P63/mmc Ru(0001) on P-3m1 Ge2Sb2Te5(0001) / r2SCAN+rVV10 (remark: this method failed a lab check: work of separation) / work of separation: 1.82 J/m²
cubic YB6(111)/rhombohedral MgPSe3(0001) interface / r2SCAN+rVV10 / shortest distance across: 2.99 Å / interface dipole: 0.36 eV
V2C on ZnO(10-10) / r2SCAN with HSE06 band edges (remark: this method failed its lab check) / electron barrier: -0.20 eV / hole barrier: 2.70 eV
B1 MgO(100)/trigonal CaMg2Sb2(10-11) interface / r2SCAN+rVV10 / work of separation: 0.49 J/m² / shortest distance across: 2.01 Å / interface dipole: -0.47 eV